- gaseous MoHCl3⁻, quartet, anion of: trichlorohydridomolybdenum: ωB97X-D3(BJ) maximum bond angle θ(Cl-Mo-H) 104 °
- gaseous MoHCl4, name: tetrachlorohydridomolybdenum: ωB97X-D3(BJ) maximum bond angle θ(Cl-Mo-H) 122 °
- gaseous MoHCl3⁺, doublet, cation of: trichlorohydridomolybdenum: ωB97X-D3(BJ) maximum bond angle θ(Cl-Mo-H) 99 °